Calculated properties

DFT-PBEsol predicts that tetragonal Ta3B2 in P4/mbm (remark: not checked against measurements) has a squared Drude plasma energy (along a) of 19.0 eV² and a squared Drude plasma energy (along c) of 30.8 eV². rev-vdW-DF2 predicts that the bond scission of adsorbed CCHCHCO that gives CCCHCO* and H* on molybdenum (110) has a C-H distance in the transition state (breaking bond) of 1.53 Å, a magnitude of the transition state's imaginary frequency (rigid slab) of 999 cm-1, a net Bader charge on the adsorbate in the transition state of -2.24 e and a zero-point correction to the forward barrier of -0.19 eV.